DFT results

With DFT-HSE06, we obtain for Ni3MnO4 in Cmmm a formation energy from the elements of -1.58 eV atom⁻¹. Calculations on B4 Mn2 Ti1 in Immm, orthorhombic with DFT-r2SCAN yield a formation energy from the elements of -0.71 eV atom⁻¹. With DFT-r2SCAN, we obtain for N3 Na1 in Cm, monoclinic a formation energy from the elements of -0.10 eV atom⁻¹. Experimentally, N3 Na1 (R-3m) has a formation enthalpy of 21.71 kJ/mol, or 0.05625 eV/atom (298 K). With r2SCAN+rVV10, we obtain for Ba1 Cd1 Sb2 in I4/mmm, tetragonal a photon-energy span of the hyperbolic band of 1.11 eV, a metric chroma (C*) of 12, a color coordinate L* of 65, an a* (+ red, − green) of -2, a b* of -12 and a minimum plasma energy over polarizations of 0.34 eV. With DD-r2SCANH with spin-orbit coupling, we obtain for Ga1 O6 Sr2 Ta1 in I4/m, tetragonal a theoretical Eg of 6.63 eV. With r2SCANh, we obtain for Ba1 O6 Sr1 Ti2 in Cm, monoclinic a net magnetic moment μ of 0.00 μB per atom. Calculations on C1 Cu1 Li1 N2 in Cmme, orthorhombic with DFT-r2SCAN (remark: without LO-TO splitting) yield a top zone-centre optical mode of 2235 cm^-1. With rev-vdW-DF2, we obtain for MgI2·2H2O in C2/m a formation energy from the elements of -1.09 eV atom⁻¹. With an independent-particle absorption spectrum (r2SCAN, shifted to HSE06's gap), we obtain for K3TaSe4 in I-43m a birefringence value (Δn) at λ = 589 nm of 0.000, a refractive index n (λ = 589 nm) of 2.28 and a theoretical blueshift of the optical absorption onset from the electronic band gap of 0.00 eV. With Boltzmann equation in PET-OMat, on a structure that the potential relaxed and DFT didn't, we obtain for SmThN2I in P3m1 (temperature: 300) a relative coherence contribution to the lattice thermal conductivity at room temperature (BTE, machine-learned potential) of 1 %, a fraction of the scattering of heat-carrying phonons arising from four-phonon (4ph) processes at room temperature in a Boltzmann transport calculation with a machine learning interatomic potential (MLIP) of 17 % and a cutoff MFP giving half of the total lattice thermal conductivity at room temperature by the BTE with a machine-learned force field of 30.3 nm. Calculations on CaRhBeSi2 in P4/nmm with DFT-PBE yield a formation energy from the elements of -0.56 eV atom⁻¹. With DFT-r2SCAN, we obtain for Os2AlSi in P4/mmm a TD-DFT optical penetration depth δp at λ = 30.4 nm of 27.7 nm, a TD-DFT optical penetration depth δp at λ = 58.4 nm of 6.6 nm, a reflectivity at 30.4 nm (TDDFT) of 1.12 % and a reflectivity at 58.4 nm (TDDFT) of 37.6 %. Calculations on LaIn2I5 in P21/m with r2SCAN+rVV10 yield an average volume per atom of 39.7 Å^3/atom. Calculations on Li1 O2 Ti1 in Fddd, orthorhombic with r2SCAN+U yield a net magnetic moment μ of 0.00 μB per atom. Calculations on Ba2 Bi1 O4 in I4/mmm, tetragonal with DFT-r2SCAN yield a formation energy from the elements of -2.23 eV atom⁻¹. Calculations on Cd2 O6 Te1 Zn1 in P2₁/c, monoclinic with r2SCAN+rVV10 yield a D_calc of 7.45 g/cm^3, an E_hull (compound itself excluded from the hull) of 13 meV/atom and a cohesive energy (E_coh) of 3.81 eV atom⁻¹.